First-principles data

r²SCAN+rVV10 predicts that Nb on Mo's site beside P on S's site in free-standing monolayer 2H-MoS2 (remark: not checked against measurements) has a binding energy of the complex (> 0 is attractive) for neutral defects of -0.03 eV.